Computed values

When wurtzite Al0.75Sc0.25N with Y on 8.33% of the cation sites (stress-free, one quasi-random Al32Sc12Y4N48 cell, single domain) is calculated with r2SCAN meta-GGA (remark: not checked against measurements), the stiffness tensor element c11 is 292 GPa, the stiffness tensor element c12 is 146 GPa, the stiffness tensor element c13 is 126 GPa, the stiffness tensor element c33 is 225 GPa and the stiffness tensor element c44 is 96 GPa. We ran DFT (PBEsol) on Y-doped wurtzite Al0.67Sc0.33N with Y on 16.7% of cation sites ((0001) film, +2% biaxial strain, one Al24Sc16Y8N48 SQS, single-domain) (remark: not checked against measurements) and found that its stiffness tensor element c11 is 237 GPa, its stiffness tensor element c12 is 144 GPa, its stiffness tensor element c13 is 124 GPa, its stiffness tensor element c33 is 126 GPa and its stiffness tensor element c44 is 109 GPa. When wurtzite AlN alloyed with Sr and Hf at 25% and 25% of the cation sites, respectively (zero stress, single Al24Sr12Hf12N48 SQS, monodomain state) is calculated with r2SCAN meta-GGA (remark: not checked against measurements), the stiffness tensor element c11 is 209 GPa, the stiffness tensor element c12 is 112 GPa, the stiffness tensor element c13 is 99 GPa, the stiffness tensor element c33 is 162 GPa and the stiffness tensor element c44 is 66 GPa. When wurtzite AlN alloyed with Zn and W at 6.25% and 2.08% of the cation sites, respectively (zero stress, single Al44Zn3WN48 SQS, monodomain state) is calculated with HSE06 hybrid DFT (remark: not checked against measurements), the stiffness tensor element c11 is 386 GPa, the stiffness tensor element c12 is 139 GPa, the stiffness tensor element c13 is 109 GPa, the stiffness tensor element c33 is 347 GPa and the stiffness tensor element c44 is 114 GPa. We ran DFT (PBEsol) on the polar o-phase of Hf0.5Zr0.5O2 (Pca2_1) with Si substituting 3.12% of the cations and 1.56% of the O sites left vacant without charge compensation (zero stress, single Zr16Hf15SiO63 SQS, single domain, axis 1 ∥ long axis, axis 3 ∥ P (fluorite reference)) (remark: not checked against measurements) and found that its stiffness tensor element c11 is 344 GPa, its stiffness tensor element c22 is 356 GPa, its stiffness tensor element c33 is 357 GPa, its stiffness tensor element c23 is 119 GPa, its stiffness tensor element c13 is 103 GPa and its stiffness tensor element c12 is 128 GPa. When 12.5% Ge-substituted polar orthorhombic ZrO2 (space group Pca21), clustered dopant configuration (mechanically free, Zr28Ge4O64 cell, monodomain, long axis as 1, polarization as 3, sign of P taken from the fluorite reference) is calculated with r2SCAN+rVV10 (remark: not checked against measurements), the stiffness tensor element c11 is 310 GPa, the stiffness tensor element c22 is 380 GPa, the stiffness tensor element c33 is 377 GPa, the stiffness tensor element c23 is 135 GPa, the stiffness tensor element c13 is 95 GPa and the stiffness tensor element c12 is 132 GPa. We ran DFT (PBEsol) on wurtzite GaN alloyed with Ca and Si at 8.33% and 8.33% of the cation sites, respectively ((0001) film, +2% biaxial strain, one Ga40Ca4Si4N48 SQS, single-domain) (remark: not checked against measurements) and found that its stiffness tensor element c11 is 271 GPa, its stiffness tensor element c12 is 96 GPa, its stiffness tensor element c13 is 93 GPa, its stiffness tensor element c33 is 289 GPa and its stiffness tensor element c44 is 83 GPa. When La-doped wurtzite AlN with La on 25% of cation sites (zero stress, single Al36La12N48 SQS, monodomain state) is calculated with r2SCAN meta-GGA (remark: not checked against measurements), the stiffness tensor element c11 is 248 GPa, the stiffness tensor element c12 is 116 GPa, the stiffness tensor element c13 is 98 GPa, the stiffness tensor element c33 is 273 GPa and the stiffness tensor element c44 is 68 GPa. We ran DFT (PBEsol) on Gd-doped wurtzite Al0.67Sc0.33N with Gd on 8.33% of cation sites (zero stress, single Al28Sc16Gd4N48 SQS, monodomain state) (remark: not checked against measurements) and found that its stiffness tensor element c11 is 260 GPa, its stiffness tensor element c12 is 144 GPa, its stiffness tensor element c13 is 129 GPa, its stiffness tensor element c33 is 179 GPa and its stiffness tensor element c44 is 88 GPa. We ran DFT-LDA on wurtzite AlN alloyed with Ca and Ti at 16.7% and 16.7% of the cation sites, respectively ((0001) film, -2% biaxial strain, one Al32Ca8Ti8N48 SQS, single-domain) (remark: not checked against measurements) and found that its stiffness tensor element c11 is 300 GPa, its stiffness tensor element c12 is 152 GPa, its stiffness tensor element c13 is 128 GPa, its stiffness tensor element c33 is 274 GPa and its stiffness tensor element c44 is 71 GPa. When In-doped wurtzite GaN with In on 8.33% of cation sites ((0001) film, +1% biaxial strain, one Ga44In4N48 SQS, single-domain) is calculated with r2SCAN+rVV10 (remark: not checked against measurements), the stiffness tensor element c11 is 331 GPa, the stiffness tensor element c12 is 120 GPa, the stiffness tensor element c13 is 95 GPa, the stiffness tensor element c33 is 361 GPa and the stiffness tensor element c44 is 93 GPa. When polar orthorhombic ZrO2 (space group 29) with a cation-site Sn fraction of 25% (zero stress, single Zr24Sn8O64 SQS, single domain, axis 1 ∥ long axis, axis 3 ∥ P (fluorite reference)) is calculated with DFT-LDA (remark: not checked against measurements), the stiffness tensor element c11 is 265 GPa, the stiffness tensor element c22 is 366 GPa, the stiffness tensor element c33 is 346 GPa, the stiffness tensor element c23 is 112 GPa, the stiffness tensor element c13 is 57 GPa and the stiffness tensor element c12 is 108 GPa.